Computed values

| formula | space group | system | method | remark | result |
|---|---|---|---|---|---|
| Pd_3/ML-MoS2 (ML = monolayer) | - | minimum-energy configuration found, non-reacted with the surface | r2SCAN+rVV10 | this method missed its lab check | average adatom–adatom binding energy per atom of the cluster, isolated-adatom reference (positive = attractive) 0.18 eV; detachment energy of one atom to an isolated adatom 0.39 eV; energy released per atom on forming the adsorbed cluster from free gas-phase atoms (positive if exothermic) 2.82 eV |
| gaseous BaCl2 | - | name: barium dichloride | binary-encounter-Bethe (BEB) theory on Hartree-Fock orbitals with an ωB97M-V threshold | not checked against measurements; too low, as an outer core shell is left out | σ_max (total electron-impact ionization) 11.9 Å²; incident electron energy at maximum ionization cross section 56 eV |
| an O vacancy near the interface of amorphous HfO2 on amorphous InGa3Zn2O8 | - | 1.0 Å into the amorphous HfO2 from interface 1 | HISS | one site in one model; shallow levels aren't counted; includes a wider rearrangement of the stack; a lower structure may be missing | charge state stable throughout the band gap of amorphous InGa3Zn2O8 2 e |
| the gas-phase dissociative ionization e⁻ + 1,3-C4H6 → CH2CHCCH2⁺ + H + 2 e⁻ | - | parent molecule: 1,3-butadiene | B2GP-PLYP-D3(BJ)//ωB97X-D3(BJ) | this method's mean absolute error is over its lab check's limit | 0 K thermochemical limit for the reaction 11.62 eV |
| O at an interstitial site in low-density amorphous InGaZnO4, ρ = 5.24 g cm⁻³ | - | at a site where it rests at charge 0 as a peroxide ion, with O bonded to Ga at 1.91 Å, Ga at 1.95 Å, and O bonded to In at 2.17 Å | DFT (r2SCAN) | a learned potential made the glass; not checked against measurements, and a related check on crystals missed; the RPA puts such levels lower in energy; one site in one model | E_c − ε(0/-2) 0.84 eV |
| perovskite-type BaTiO3 in which zirconium replaces 1 of the titanium atoms in 8 formula units | - | sp. gr. R3m, zero-stress lattice held fixed, one domain at 0 K, pseudocubic a, b, c from shortest to longest | DFT (PBEsol) | the same calculation in r2SCAN+rVV10 missed its lab check; the cell is polar, so this may be a frozen ferroelectric's response | large-signal ε_r (E ∥ c, ±1 MV/cm) 46.8; electric polarisation induced by a 1 MV/cm field in the less polarisable sense of the c axis 3.59 μC/cm²; stored energy density at 1 MV/cm along c (stiffer field polarity) 1.75 J/cm³; dielectric polarization induced by a c-axis bias of 1 MV/cm of the softer polarity 4.52 μC/cm²; U_stored (E = 1 MV/cm, E ∥ c, softer polarity) 2.38 J/cm³ |
| amorphous TiO2 with 4.1 OH per nm² | - | reaction [C6H5N]H* + Ru(EtCp)2 → [C6H5N]Ru(EtCp)* + EtCpH (Ru(EtCp)2 = bis(ethylcyclopentadienyl)ruthenium) at a full inhibitor layer of aniline (bound by aniline + OH* → C6H6N* + H2O; 2.7 per nm²), less one molecule per cell,, 1.46 nm² cell | r2SCAN+rVV10 | not checked against measurements; one patch of a glass that a learned potential made; the separated products may be too high | energy of the separated products relative to the separated reactants 1.05 eV |
| (100) face of bare copper | - | ordered monolayer of the amine C4H11N (R-NH2 → RNH2*, R = butyl), packing density 3.94 molecules/nm², 1 per supercell | rev-vdW-DF2 | this kind of calculation missed its lab check | monolayer thickness d between the uppermost atoms of the uncoated substrate and of the molecules, neglecting H 5.3 Å |
| free-standing ZrO2 slab (parent phase: polar orthorhombic Pca21, orientation: (001), cation layers: 8) | - | polar axis along c, 2 × (O → 2 F) per face per 27 Å² cell, face polarity as cut | r2SCAN+rVV10 | not checked against measurements; the film left that phase as it relaxed, and what it became depends on the search | (d_1,2 − d_bulk)/d_bulk for cation planes numbered from the +P face 11.1 %; (d_2,3 − d_bulk)/d_bulk for cation planes numbered from the +P face -7.8 %; (d_3,4 − d_bulk)/d_bulk for cation planes numbered from the +P face 11.1 %; (d_4,5 − d_bulk)/d_bulk for cation planes numbered from the +P face -8.0 %; (d_5,6 − d_bulk)/d_bulk for cation planes numbered from the +P face 11.1 %; (d_6,7 − d_bulk)/d_bulk for cation planes numbered from the +P face -7.9 % |
| the reaction NbH3Cp2(g) + 2 SiH4(g) → NbSi2(s) + 5 C2H2(g) + 11/2 H2(g) | - | - | r2SCAN+rVV10//rev-vdW-DF2 | this method missed its lab check, putting depositions too far uphill | reaction energy from total electronic energies 10.47 eV; Gibbs reaction energy at 200 °C, all gases at 1 bar each 4.71 eV; Gibbs reaction energy at 300 °C, all gases at 1 bar each 3.64 eV; Gibbs reaction energy at 400 °C, all gases at 1 bar each 2.55 eV |
| F-covered bixbyite Y2O3(111) with 3.1 F atoms per nm² | - | reaction Y(CH3)2* + F* → Y vacancy + YF(CH3)2(g) at a top Y atom (originally bonded to 3 O and 3 F), 1.94 nm^2 surface supercell | ωB97M-V//r2SCAN+rVV10 | not checked against measurements; a state may be metastable | desorption energy of the etching product 8.45 eV |
| pristine NiAl(110) | - | surface Ni atom (bonded to H, 6 Al and 4 Ni; 0.1 Å below the adsorbate-free surface's top heavy atom) beside reacted GeH4 (split into GeH3 (on Ni) and H (on Ni)), surface concentration Γ = 1.08 nm⁻² | RPBE ΔSCF on r2SCAN+rVV10 geometries | its lab check passed, but had no case like this; other products may be lower | Ni 2p3/2 BE (vs. E_F, one-point calibration to experiment) 852.72 eV; binding energy offset of the nickel 2p3/2 photoemission peak from the substrate's own peak -0.15 eV |
| isolated system of one neutral copper atom and one neutral bromine atom | - | lowest state found, impact parameter b = 0, vs. E_cm | scalar-relativistic r2SCAN | not checked against measurements | r_min at 1000 eV 0.581 Å; r_min at 3000 eV 0.4042 Å |
| free-standing Hf0.5Zr0.5O2 slab (parent phase: polar orthorhombic Pca21, orientation: (101), cation layers: 7) | - | bare faces, alternately stacked Hf and Zr planes, polar direction parallel to c | r2SCAN+rVV10 | not checked against measurements | mean metal–ligand bond distance ⟨d⟩ in metal layer 7 numbered from the positive polar face 2.060 Å |
| the reaction CH3CHOH* → CH3CHO* + H* on W(110) | - | - | optB88-vdW//rev-vdW-DF2 | the same calculation in rev-vdW-DF2 missed its lab check | reaction barrier measured from the adsorbed reactant 0.62 eV |
| monoclinic HfO2 | P21/c | Re on Hf's site, net spin 1 μB at charge -4 and 0 μB at charge -5 | hybrid DFT (HSE06) | an unsure charge correction; such energies were too low in their lab check | vertical photoionization energy for electron emission from charge state -5 1.42 eV |
| amorphous In-Ga-Zn oxide (In:Ga:Zn = 4:2:3) | - | O atom (bonded to 2 In and 1 Zn; 3.45 Å from the defect) at an O vacancy holding two H (charge +2; as one H on metal and a hydroxyl; the missing O was bonded to 1 In, 1 Ga and 2 Zn; nearest metals Ga at 1.8 Å, Zn at 2.1 Å, In at 2.5 Å, Zn at 2.9 Å and Zn at 3.5 Å) | DFT (r2SCAN) | such values missed their lab check; a learned potential made the glass | ¹⁷O quadrupole coupling C_Q (eQV_zz/h) -4.00 MHz; EFG tensor asymmetry 0.61 |
| Chevrel phase CdMo6S8 | - | r2SCAN-relaxed structure | hybrid DFT (HSE06) | - | product of bulk resistivity and electron mean free path for current along a, with constant mean free path 34.0 ×10⁻¹⁶ Ω m²; c-axis ρ₀λ figure of merit in the constant-mean-free-path approximation 31.2 ×10⁻¹⁶ Ω m²; constant-mean-free-path ρλ (harmonic mean over the three principal axes) 33.0 ×10⁻¹⁶ Ω m² |
| a-Si3N4 with 4.3 NH2/nm² and 4.3 NH/nm² | - | reaction [C2H3O2]* + RuCp2 → C5H5* + [C2H3O2]Ru(C5H5) (RuCp2 = bis(cyclopentadienyl)ruthenium) at a full inhibitor layer of acetic acid (bound by AcOH + NH2* → C2H3O2* + NH3; 4.3 per nm²), less one molecule per cell,, surface cell area 1.16 nm², p = 10 Pa | transition-state theory on ωB97M-V//r2SCAN+rVV10 | not checked against measurements; from a constrained structure, not a true saddle; its edge-sharing tetrahedra may be unusually reactive; one patch of a glass that a learned potential made; the final products' energy is unknown; the slab has a lower form; with estimated vibrations | lg(r_net / s⁻¹) per site, competing pathways excluded, T = 150 °C -49.4; lg(r_net / s⁻¹) per site, competing pathways excluded, T = 250 °C -40.1; lg(r_net / s⁻¹) per site, competing pathways excluded, T = 350 °C -33.7 |
| interstitial O in amorphous In-Ga oxide (In:Ga = 1:5) | - | at a site where it rests at charge 0 as a peroxide ion, with O bonded to Ga at 1.96 Å, Ga at 1.98 Å, and O bonded to In at 2.06 Å, In at 2.26 Å | DD-PBE0 | a learned potential made the glass; not checked against measurements, and a related check on crystals missed; a single hole may be bound too weakly; one site in one model | defect correlation energy U_eff -0.90 eV |
| reaction AlH3(N(CH3)3)* → AlH2(N(CH3)3)* + H* on Al-terminated θ-CuAl2(001) precovered with 2.2 acac per nm² | - | 1.83 nm² cell, acac: acetylacetonate | harmonic transition-state theory on rev-vdW-DF2 | this method missed its lab check on clean surfaces' barriers; the surface itself rearranges; the layer rearranges into a higher form than its reference, and a lower one may exist; the layer has a lower arrangement that the search missed; the barrier may be too high, as the path starts above the reactants' lowest state; may be too fast, as any rise to the separated fragments isn't counted | log10 of the forward rate constant in s⁻¹ at 200 °C 0.1; log10 of the forward rate constant in s⁻¹ at 300 °C 2.4; log10 of the forward rate constant in s⁻¹ at 400 °C 4.0 |
| regular Hf-O bonding site near the all-amorphous interface of HfO2 on In2O3 | - | 1.5 Å into the amorphous HfO2 from interface 2, total charge 0, reaction: Hf-O + H2O → Hf-OH + H-O | hybrid DFT (HSE06) | one path at one site in one model; the bonds that change differ from those named; not checked against measurements | initial-state energy, E_IS, with the lone neutral site and H2O in the gas phase as the energy zero 0.08 eV; apparent reaction barrier measured from the isolated neutral site and gaseous H2O 0.94 eV; E_FS − E(site⁰) − E(H2O, gas) 0.64 eV |
| *HCN → *CH + *N on CN*-precovered Rh(111), 2.0 CN* nm⁻² | - | cell cross-section 1.01 nm^2 | r2SCAN+rVV10//rev-vdW-DF2 | the same calculation in rev-vdW-DF2 missed its lab check on clean surfaces' barriers; any barrier to entering the layer is left out; the slab's lower magnetic state isn't used | transition-state level on the energy profile, with the gas-phase reactant as zero -0.83 eV |
| clean α-Al2O3(0001) surface | - | surface Al atom (bonded to 3 O, and to O of the adsorbate; 0.5 Å above the adsorbate-free surface's top heavy atom) beside reacted acetic acid (split into C2H3O2 (on Al) and H (on O)), surface concentration Γ = 0.73 nm⁻² | PBEsol ΔSCF on r2SCAN+rVV10 geometries | its calibration, in a metal, may not carry over; other products may be lower | Al 2p3/2 binding energy (referenced to the vacuum level of the adsorbate-free surface, calibrated to one measured line) 78.67 eV |